{"formula": "Fe₇Sn", "sg": "I4/mmm, tetragonal", "case": "uniaxial [001] strain of -1%", "xc": "r2SCAN meta-GGA", "mean density of states in a window of roughly ±0.2 eV centred on EF [states/eV per atom]": 0.502, "DOS spin polarization near EF [%]": -31.26, "largest atomic spin magnetic moment [μ_B]": 2.681}
{"formula": "La₄NiPdN₄", "sg": "Cmmm, orthorhombic", "case": "+3.6% (001) biaxial strain, out-of-plane dimension fixed", "xc": "PBEsol+DMFT", "maximum PM-phase persistent d-shell moment [μ_B]": 0.014, "largest equal-time local magnetic moment of any d shell [μ_B]": 0.754, "quasiparticle mass renormalisation": 1.005}
{"formula": "VPtS₂Te₂", "sg": "P2/m, monoclinic", "xc": "rSCAN", "mean density of states in a window of roughly ±0.2 eV centred on EF [states/eV per atom]": 0.391, "DOS spin polarization near EF [%]": 44.89, "largest atomic spin magnetic moment [μ_B]": 1.660}
{"formula": "Y₅CoAg₄", "sg": "P4/mmm, tetragonal", "xc": "DFT (PBEsol)", "mean atomic volume [Å^3/atom]": 22.0}
{"formula": "cubic perovskite strontium ferrate(IV)", "sg": "Pm-3m, cubic", "case": "+2% (111) biaxial strain, out-of-plane dimension fixed", "xc": "r2SCAN meta-GGA", "mean nearest-neighbour distance [angstrom]": 2.100, "distance from iron to the closest atom in its first coordination shell [angstrom]": 1.943, "longest Fe–neighbour distance in the first coordination sphere [angstrom]": 1.943}
{"formula": "tetragonal strontium tungstate", "case": "uniaxial [110] strain of +1.5%", "observed": "unstrained SrWO4 (tetragonal, I41/a): a = 5.411, c = 11.924 Å, density 6.372 g/cm³ (X-ray)", "xc": "HSE06 hybrid DFT", "unit-cell parameter c [angstrom]": 11.96, "D_calc [g/cm^3]": 6.193, "mean nearest-neighbour distance [angstrom]": 1.919, "distance from oxygen to the closest atom in its first coordination shell [angstrom]": 1.784, "longest O–neighbour distance in the first coordination sphere [angstrom]": 1.787, "mean ε_trans [%]": -0.442}
{"formula": "MoCo₃Si₄", "sg": "R3, rhombohedral", "xc": "PET-OMat-S (machine-learned potential)", "shear modulus (VRH average) [GPa]": 87.17, "E_Hill [GPa]": 225.9, "elastic stiffness c11 [GPa]": 297.9, "elastic stiffness c12 [GPa]": 113.7, "elastic stiffness c13 [GPa]": 136.2, "elastic stiffness c33 [GPa]": 293.1}
{"formula": "Ba3SrO4", "sg": "Cmmm", "xc": "r2SCAN meta-GGA", "formation energy from the elements [eV atom⁻¹]": -2.79}
{"formula": "MgAl₂Se₄", "sg": "Ima2, orthorhombic", "case": "Ima2 site ordering", "xc": "PET-OMat-S (machine-learned potential)", "mean atomic volume [Å^3/atom]": 25.7}
{"formula": "MgCd₅Se₆", "sg": "P-62m, hexagonal", "xc": "DFT (PBEsol)", "mean atomic volume [Å^3/atom]": 26.3}
{"formula": "TaMoTe₄", "sg": "Amm2, orthorhombic", "xc": "HSE06 hybrid DFT", "remark": "doubtful: it includes the strain energy of another functional's geometry", "formation energy from the elements [eV atom⁻¹]": -0.37}
{"formula": "NbRuCoAl", "sg": "F-43m, cubic", "xc": "HSE06 hybrid DFT", "net magnetic moment μ [μB per atom]": 0.25}
{"formula": "ZrFeCo4", "sg": "F-43m", "case": "-2.4% biaxial strain in the (001) plane", "xc": "HSE06 hybrid DFT", "calculated E_gap [eV]": 0.00}
{"formula": "AuVF₆", "sg": "R-3, rhombohedral", "xc": "LAK", "mean atomic volume [Å^3/atom]": 13.6}
{"formula": "NaSeO₂F", "sg": "P2₁/m, monoclinic", "xc": "HSE06 hybrid DFT", "remark": "doubtful", "mh* (harmonic average over directions) [m0]": 6.032}
{"formula": "WSn₃S₄Se₄", "sg": "Pm, monoclinic", "xc": "vdW-DF-cx", "remark": "doubtful: it includes the strain energy of another functional's geometry", "formation energy from the elements [eV atom⁻¹]": -0.48}